1. fcc Rh Σ9 (114)[1-10] symmetrical tilt grain boundary with Mo impurity, Rh substitutional site, 1.1 Å off the boundary plane, 1 solute/1.23 nm²: r2SCAN (remark: this method missed its lab check) segregation energy from a substitutional site in bulk Rh (negative if bound) -0.22 eV